Calculated properties

PBEsol gives the (11-20) facet of Hf6SnC [R-3, no. 148] (d_slab = 12.7 Å) a work function φ of 3.67 eV.